With GGA-PBEsol, we obtain for AlNbO4 (space group Pbcn) a hole mass (harmonic mean over directions) of 1.430 m_e, a shear modulus (Hill average) of 116.3 GPa, a Young's modulus (Hill average) of 300.6 GPa, a Poisson's ratio (Hill average) of 0.293 and a longitudinal speed of sound in a polycrystal of 8.840 km/s. Calculations on Ge2TeSe (space group Pm) with optB88-vdW yield an energy of mixing from GeTe and GeSe in the R3m structure of 19.27 meV/atom. Calculations on Ga2Al2PAs3 (space group No. 160) with MACE-MPA-0 (machine-learned potential) yield a volume of 22.8 Å³ per atom. Calculations on the point defect V_Sb× (site 1 of 2) in In5P2AsSb2 (space group No. 8) (30-site supercell, all Δμ = 0 relative to the elemental phases) with LDA (remark: doubtful: it includes the strain energy of another functional's geometry) yield a formation energy of 2.05 eV.